{"formula": "Mg2AgF5", "sg": "Cmcm", "xc": "DFT-LDA", "atomic volume [Å^3/atom]": 12.1}
{"formula": "Zn9Te2SeC9", "sg": "P-62m", "xc": "SCAN+rVV10", "average DOS within approximately ±0.4 eV of the Fermi level [states/eV per atom]": 0.305}
{"formula": "NiAgCu5", "sg": "R3m", "case": "+2% biaxial strain in the (0001) plane", "xc": "r2SCAN meta-GGA", "atomic volume [Å^3/atom]": 12.5}
{"formula": "2H-WTe2", "sg": "P63/mmc", "case": "at 2 GPa", "xc": "DD-RSH-CAM", "optical absorption threshold at 10 per micron [eV]": 1.685, "R at 589 nm [%]": 42.06, "refractive index at 589 nm": 4.410, "imaginary part of the refractive index at 589 nm": 1.085, "refractive index at 193 nm": 1.600, "imaginary part of the refractive index at 193 nm": 2.460}
{"formula": "PuO", "sg": "R-3m", "case": "+2.4% uniaxial strain along [1-100]", "xc": "r2SCAN meta-GGA", "net spin moment [μB/atom]": 0.00}
{"formula": "AuIn2Bi", "sg": "R3m", "xc": "SevenNet-0 (machine-learned potential)", "B0 [GPa]": 42}
{"formula": "Sc2CuAl3", "sg": "P3m1", "case": "on the lattice of Sc2CuGa3", "xc": "N12", "average DOS within approximately ±0.2 eV of the Fermi level [states/eV per atom]": 0.503}
{"formula": "Au2ZnGa3", "sg": "Pn-3m", "xc": "r²SCAN+SOC", "atomic volume [Å^3/atom]": 18.4}
{"formula": "YbPd2Pt", "sg": "P4/mmm", "case": "ε_biax = +0.8% in the (001) plane", "xc": "HSE06 hybrid DFT", "atomic volume [Å^3/atom]": 17.4}
{"formula": "Sr2LuAsO6", "sg": "C2/m", "xc": "GGA-PBEsol", "Voigt–Reuss–Hill shear modulus [GPa]": 55.00, "polycrystalline Young's modulus (Hill) [GPa]": 148.0, "isotropic Poisson ratio (VRH)": 0.346, "aggregate compressional wave velocity VP [km s⁻¹]": 5.829, "S-wave velocity of the polycrystalline material [km s⁻¹]": 2.830}
{"formula": "anorpiment (As2S3)", "case": "2 GPa", "xc": "PBEsol+D3(BJ)", "me* [m0]": 0.40}
{"formula": "K2BaMnV2O8", "sg": "P-3m1", "case": "+2% biaxial strain in the (11-20) plane", "xc": "EV93", "highest spin magnetic moment among all atomic sites [Bohr magnetons]": 4.439}
{"formula": "hexagonal La2O3", "sg": "P-3m1", "case": "+2.4% shear strain between [0001] and [1-100]", "xc": "GGA-PBEsol", "remark": "doubtful", "me* [m0]": 1.28}
{"formula": "MgHg2Zn3Se6", "sg": "Cm", "xc": "mBJ", "hole effective mass mh* harmonically averaged over directions [m0]": 0.467}
{"formula": "Sn4Se3SC4N4F4", "sg": "Pm", "case": "ε_biax = -0.75% in the (001) plane", "xc": "EV93", "calculated Eg [eV]": 2.72}
{"formula": "CaCd3Se2Te2", "sg": "P3m1", "xc": "GGA-PBEsol", "atomic volume [Å^3/atom]": 32.9}